With PET-OMat, anharmonic (SCPH), on a structure that the potential relaxed and DFT didn't, we obtain for Rh3SbTe (space group Cmcm) (temperature: 300) a lowest static mode wavenumber in the superlattice at 300 K from SCPH using a machine-learned force field of 12 cm-1, a static ω of the softest cell-doubling phonon (T = 300 K, SCPH, ML potential) of 12 cm-1, a degree of anharmonicity at 300 K with zero-point vibrations included (SCPH, ML potential) of 0.26, a F_vib(300 K, SCPH, MLIP) of -37.4 meV/atom, a lowest temperature of dynamical stability from SCPH with an MLIP of 60 K and a σ^A (300 K, SCPH, MLIP, no zero-point motion) of 0.25.